| compound | symmetry | case | theory | remark | E_form [eV/atom] |
|---|---|---|---|---|---|
| SnNiO₂ | - | nanosheet | GGA-PBE | - | -0.93 |
| Bi₂SbAsSeTe₅ | Pm | - | LDA | doubtful: it includes the strain energy of another functional's geometry | -0.13 |